DFT results

Within r²SCAN, Co5NiCu4 (space group P3m1) is found to have a magnetic moment of 0.99 μB per atom.

AlCrRh4Ga2 (space group P4/mmm) (at 12 GPa) was studied in r²SCAN, where its magnetic moment equals 0.00 μB per atom.

Within BEEF-vdW, ZrMnGe (space group I4/mmm) (+1.5% uniaxial strain along [001]) is found to have a magnetic moment of 0.68 μB per atom.

Ru2Cu7Al3 (space group I-4m2) was studied in BEEF-vdW, where its magnetic moment equals 0.04 μB per atom.

Within r²SCAN, Cu2CoPbSe4 (space group I-42m) is found to have a magnetic moment of 0.32 μB per atom.

Within LDA, NbMo2CrN2 (space group P4mm) is found to have a magnetic moment of 0.27 μB per atom.

Within LC-ωPBE, Cu2MnHfS4 (space group I-42m) (+2% biaxial strain in the (010) plane) is found to have a magnetic moment of 0.00 μB per atom.

Within HSE, Rb2MnH4 (space group I4/mmm) (on the lattice of Rb2MgH4) is found to have a magnetic moment of 0.71 μB per atom.

Within GGA-PBEsol, MoRuIrO6 (space group P-3m1) (P-3m1 order with 33% unlike pairs) (remark: not the ground state) is found to have a magnetic moment of 0.21 μB per atom.

Within MS0, Co2Pt3 (space group C2/m) is found to have a magnetic moment of 1.00 μB per atom.

Within SOGGA, Ni7Si (space group Fm-3m) (-1.2% uniaxial strain along [111]) is found to have a magnetic moment of 0.30 μB per atom.

CoNiPt6 (space group I4/mmm) was studied in GGA-PBEsol, where its magnetic moment equals 0.59 μB per atom.

Within BLYP, Ag2NiGeSe4 (space group I-4) (spins ferromagnetic) is found to have a magnetic moment of 0.10 μB per atom.

MnFeIr2Co2Pb2 (space group P-4m2) (on the lattice of MnFeIr2Co2Ga2) was studied in r²SCAN, where its magnetic moment equals 1.37 μB per atom.

Within r²SCAN, Fe2InSi (space group P4/mmm) (spins ferromagnetic) (remark: doubtful: it relaxed to a cell whose proportions differ from the given one's by over 8%) is found to have a magnetic moment of 0.94 μB per atom.

MgMnTeO6 (space group P312) (at 6 GPa) was studied in r²SCAN (remark: not the ground state), where its magnetic moment equals 0.33 μB per atom.